{"compound": "Ba2AuBi intermetallic", "space_group": "Fm-3m, #225", "method": "r²SCAN", "mean atomic volume [Å³/atom]": 36}